Al3Cu (I4/mmm) by PBE -> resistivity times mean free path, ρλ (in the basal plane) 6.149 10⁻¹⁶ Ω m², resistivity times mean free path, ρλ (along c) 6.827 10⁻¹⁶ Ω m²
Mo$_2$RuCu (#99) by PBEsol -> resistivity times mean free path, ρλ (in the basal plane) 9.631 10⁻¹⁶ Ω m², resistivity times mean free path, ρλ (along c) 10.20 10⁻¹⁶ Ω m²
1T-NiTe2 (P-3m1) by PBE+D3(BJ) -> resistivity times mean free path, ρλ (in the basal plane) 12.22 10⁻¹⁶ Ω m², resistivity times mean free path, ρλ (along c) 12.23 10⁻¹⁶ Ω m²
alpha-titanium by PBEsol -> resistivity times mean free path, ρλ (in the basal plane) 12.43 10⁻¹⁶ Ω m², resistivity times mean free path, ρλ (along c) 9.863 10⁻¹⁶ Ω m²
hexagonal close-packed tin by PBE -> resistivity times mean free path, ρλ (in the basal plane) 7.179 10⁻¹⁶ Ω m², resistivity times mean free path, ρλ (along c) 6.795 10⁻¹⁶ Ω m², energy relative to the diamond structure 62.21 meV/atom
TiCrC (R3m) by PBEsol -> resistivity times mean free path, ρλ (in the basal plane) 10.89 10⁻¹⁶ Ω m², resistivity times mean free path, ρλ (along c) 11.73 10⁻¹⁶ Ω m²
D022 hafnium trialuminide by PBE -> resistivity times mean free path, ρλ (in the basal plane) 15.03 10⁻¹⁶ Ω m², resistivity times mean free path, ρλ (along c) 16.08 10⁻¹⁶ Ω m²